Computed values

When CaHfPt$_2$Sn (space group I$\bar{4}$m2) is calculated with PBEsol, the compression modulus is 118 GPa.
When K2NiF4-type Sr$_2$MnO$_4$ ((100) in-plane biaxial strain of +2.4%, no out-of-plane cell relaxation) is calculated with SevenNet-l3i5 (machine-learned potential) (remark: not the ground state), the elastic strain energy is 10.44 meV per atom and the half-trace of the in-plane stress tensor (compression negative) is 4.876 GPa.
We ran HSE06 on BaSr$_3$Ag$_4$Se$_6$ (space group Cm) and found that its ρ$_{calc}$ is 5.809 g/cm³, its average distance from each atom to its closest neighbor is 2.840 Å, its a is 15.96 Å, its b is 4.325 Å, its lattice constant c is 12.74 Å and its cell angle beta (conventional cell) is 121.9 °.
When ZrS (space group P4/nmm) is calculated with PBEsol, the N(E) within ~0.2 eV of E$_F$ is 0.589 states/eV per atom and the average electron speed at the Fermi level is 5.716 10⁵ m/s.
We ran HSE12 on Cu3Au-type Ni$_3$In (remark: without LO-TO splitting) and found that its ω$_{max}$(Γ) is 250 1/cm.
We ran rVV10 on Mg$_4$ZnSn (space group P4/mmm) and found that its enthalpy of formation is -0.1 eV per atom.
When Cd$_2$SiO$_4$ (cadmium orthosilicate) (space group P$\bar{3}$m1) is calculated with r2SCAN, the mean atomic volume is 13 Å³ per atom.
When Sn$_4$GeSi$_3$ (space group R3m) is calculated with SevenNet-l3i5 (machine-learned potential), the softest optical mode frequency at q = 0 (negative if unstable) is 25.21 1/cm.